one-shot HSE06 on r2SCAN+rVV10 orbitals and geometries gives an unsupported 7-cation-layer (100) slab cleaved from ferroelectric o-HfO₂ (Pca21) (polar axis c, bare) (remark: not checked against measurements) a surface energy (mean of both faces) of 1.5 J/m², an energy relative to the bulk monoclinic (P21/c) phase of 417.5 meV per cation and an energy of the crystal that it was cut from relative to the bulk monoclinic (P21/c) phase of 71.9 meV per cation. PBEsol gives the (501) facet of copper (space group No. 225) (unreconstructed, vicinal to (100)) (remark: not checked against measurements) a surface energy of 1.9 J/m². Experiment gives Cu (Fm-3m) a mean surface energy of 1.65 J/m² (solid-vapor). PBEsol on r2SCAN+rVV10 geometries gives a free-standing (0001) film of 8 cation layers cut from α (corundum, R-3c) Al2O3 (indexed on a 4.8 × 4.8 × 13.0 Å cell, at -2% biaxial strain, bare) (remark: not checked against measurements) a surface energy (mean of both faces, relative to the equally strained crystal) of 2.1 J/m², an energy relative to the bulk α (corundum, R-3c) phase without strain of 357.8 meV per cation, an energy of the equally strained crystal that it was cut from relative to the bulk α (corundum, R-3c) phase without strain of 49.0 meV per cation and a magnitude of the difference between its faces' vacuum levels of 0.00 eV. one-shot HSE06 on r2SCAN+rVV10 orbitals and geometries gives a free-standing (101) film of 10 cation layers cut from tetragonal (P42/nmc) ZrO2 (indexed on a 3.6 × 3.6 × 5.2 Å cell, bare) (remark: not checked against measurements) a surface energy (mean of both faces) of 1.2 J/m², an energy relative to the bulk monoclinic (P21/c) phase of 261.5 meV per cation and an energy of the crystal that it was cut from relative to the bulk monoclinic (P21/c) phase of 96.6 meV per cation.